Task: estimate the the Bethe-Salpeter equation (on r2SCAN's bands) result for NaBiO2 (C2/c) (gap: G0W0).
Answer: BSE binding energy of the lowest singlet exciton 0.190 eV and E(first non-dark singlet) − E(S1) 155 meV

Task: estimate the the Bethe-Salpeter equation (on r2SCAN's bands) result for Li3AlF6 (lithium hexafluoroaluminate) (No. 146).
Answer: BSE binding energy of the lowest singlet exciton 2.044 eV, first bright exciton energy above S1 0.000 meV, E(first non-dark singlet) − E(S1) 0.000 meV, total oscillator strength of the first bright excitonic transition 0.12 per nm³, first bright exciton's oscillator strength in its most strongly absorbed polarisation 0.2 per nm³ and ΔEST 319.1 meV

Q: What does the Bethe-Salpeter equation (on r2SCAN's bands) give for P2O5 (C2) (gap: G0W0)?
A: The BSE binding energy of the lowest singlet exciton is 1.409 eV, the first bright exciton energy above S1 is 0.000 meV, the E(first non-dark singlet) − E(S1) is 0.000 meV, the total oscillator strength of the first bright excitonic transition is 1.40 per nm³, the first bright exciton's oscillator strength in its most strongly absorbed polarisation is 4.2 per nm³ and the ΔEST is 399.4 meV.